With r2SCAN+rVV10, we obtain for SrIn2Bi2 (Cmcm) a real permittivity ε′ at 633 nm of 0.19 and an ε$_2$ at 633 nm of 24.

With r2SCAN meta-GGA, we obtain for Y6Ni13Al4 (Im-3m) a real permittivity ε′ at 633 nm of -7.9 and an ε$_2$ at 633 nm of 23.

Calculations on Zr3Co2CuAl3 (P-62m) with r2SCAN meta-GGA yield a real permittivity ε′ at 633 nm of 4.5 and an ε$_2$ at 633 nm of 31.

Calculations on MnNiCu2 (I4/mmm) with r2SCAN meta-GGA yield a real permittivity ε′ at 633 nm of -0.08 and an ε$_2$ at 633 nm of 22.

With r2SCAN meta-GGA, we obtain for rhombohedral CoSbS$_2$ (R$\bar{3}$m, No. 166) a real permittivity ε′ at 633 nm of 1.9 and an ε$_2$ at 633 nm of 17.

Calculations on cubic IrRhCr$_4$ (F$\bar{4}$3m, No. 216) with r2SCAN meta-GGA yield a real permittivity ε′ at 633 nm of 4.4 and an ε$_2$ at 633 nm of 48.

Calculations on tetragonal AlWFe$_2$ (P4/mmm, No. 123) with r2SCAN meta-GGA yield a real permittivity ε′ at 633 nm of 5.3 and an ε$_2$ at 633 nm of 18.

Calculations on Ca3Zn2Sn (Cmmm) with r2SCAN meta-GGA yield a real permittivity ε′ at 633 nm of -7.1 and an ε$_2$ at 633 nm of 13.